Formula & Symmetry & Theory & Result \\
\hline
TiNi7Sb2As2 & I4/mmm & DFT-r2SCAN & average Bader volume of Ti 8.9 Å³; average Bader volume of Ni 12.7 Å³; average Bader volume of Sb 22.2 Å³; average Bader volume of As 20.5 Å³ \\
orthorhombic Al5Ca4Ge6 & Cmc21 & DFT-r2SCAN & average Bader volume of Ca 14.2 Å³; average Bader volume of Al 11.3 Å³; average Bader volume of Ge 35.0 Å³ \\
monoclinic PaCe2Cs3Se6 & C2/m & r2SCAN+rVV10 & average Bader volume of Cs 38.3 Å³; average Bader volume of Ce 22.3 Å³; average Bader volume of Pa 22.6 Å³; average Bader volume of Se 38.3 Å³ \\
orthorhombic Co3Dy2Si5 & Ibam & DFT-r2SCAN & average Bader volume of Dy 14.9 Å³; average Bader volume of Co 14.0 Å³; average Bader volume of Si 14.8 Å³ \\
monoclinic HfIn3F7 & Cm & DFT-r2SCAN & average Bader volume of In 31.0 Å³; average Bader volume of Hf 9.8 Å³; average Bader volume of F 16.4 Å³ \\
tetragonal AlCr2V3 & P4/mmm & DFT-r2SCAN & average Bader volume of V 12.3 Å³; average Bader volume of Cr 14.2 Å³; average Bader volume of Al 15.2 Å³ \\
Ca4ScTe5 & I4/mmm & r2SCAN+rVV10 & average Bader volume of Ca 14.4 Å³; average Bader volume of Sc 14.0 Å³; average Bader volume of Te 46.4 Å³ \\
HfZrPd & P4/mmm & DFT-r2SCAN & average Bader volume of Hf 18.1 Å³; average Bader volume of Zr 16.9 Å³; average Bader volume of Pd 22.9 Å³ \\
monoclinic MnLiBr4 & P2/m & r2SCAN+U+rVV10 & average Bader volume of Li 3.6 Å³; average Bader volume of Mn 10.8 Å³; average Bader volume of Br 34.0 Å³ \\
Ni3Pd5 & P4/mmm & DFT-r2SCAN & average Bader volume of Ni 10.7 Å³; average Bader volume of Pd 15.1 Å³ \\
tetragonal MoV2B2 & P4/mbm & DFT-r2SCAN & average Bader volume of V 8.8 Å³; average Bader volume of Mo 14.4 Å³; average Bader volume of B 9.9 Å³ \\
tetragonal In2Fe3Y12 & I4/mmm & DFT-r2SCAN & average Bader volume of Y 22.1 Å³; average Bader volume of Fe 32.3 Å³; average Bader volume of In 47.8 Å³ \\
CsLuCuTe3 & P21/m & r2SCAN+rVV10 & average Bader volume of Cs 38.6 Å³; average Bader volume of Lu 15.4 Å³; average Bader volume of Cu 15.2 Å³; average Bader volume of Te 43.7 Å³ \\
tetragonal PtPd4Ca5 & P4/mmm & DFT-r2SCAN & average Bader volume of Ca 13.3 Å³; average Bader volume of Pd 29.3 Å³; average Bader volume of Pt 30.1 Å³ \\
monoclinic CrMgKSe3 & P21/m & r2SCAN+rVV10 & average Bader volume of K 22.0 Å³; average Bader volume of Mg 6.0 Å³; average Bader volume of Cr 11.6 Å³; average Bader volume of Se 36.4 Å³ \\
C6H18O8P2Zn & C2/c & r2SCAN+rVV10 & average Bader volume of Zn 10.8 Å³; average Bader volume of H 5.3 Å³; average Bader volume of C 9.1 Å³; average Bader volume of P 3.5 Å³; average Bader volume of O 18.0 Å³ \\
beta-NiO2H2 & - & r2SCAN+U+rVV10 & average Bader volume of Ni 9.0 Å³; average Bader volume of O 12.5 Å³; average Bader volume of H 1.9 Å³ \\
CaCoAgGe & P4/nmm & DFT-r2SCAN & average Bader volume of Ca 14.2 Å³; average Bader volume of Co 13.8 Å³; average Bader volume of Ag 26.1 Å³; average Bader volume of Ge 23.6 Å³ \\
orthorhombic InAu3Sb & Cmcm & DFT-r2SCAN & average Bader volume of Au 24.9 Å³; average Bader volume of In 19.2 Å³; average Bader volume of Sb 24.9 Å³ \\
YCo3C & Pm-3m & DFT-r2SCAN & average Bader volume of Y 13.2 Å³; average Bader volume of Co 12.9 Å³; average Bader volume of C 9.7 Å³ \\
Hf3TiAl8 & R3m & DFT-r2SCAN & average Bader volume of Hf 17.7 Å³; average Bader volume of Ti 13.7 Å³; average Bader volume of Al 16.9 Å³ \\
johachidolite AlCaB3O7 & - & DFT-r2SCAN & average Bader volume of Ca 12.0 Å³; average Bader volume of Al 3.2 Å³; average Bader volume of B 1.2 Å³; average Bader volume of O 11.9 Å³ \\
cubic SnFeMnTi & F-43m & DFT-r2SCAN & average Bader volume of Ti 11.5 Å³; average Bader volume of Mn 14.5 Å³; average Bader volume of Fe 15.2 Å³; average Bader volume of Sn 21.4 Å³ \\
monoclinic Ga2In2Ag5 & C2/m & DFT-r2SCAN & average Bader volume of Ag 19.2 Å³; average Bader volume of In 21.3 Å³; average Bader volume of Ga 16.9 Å³ \\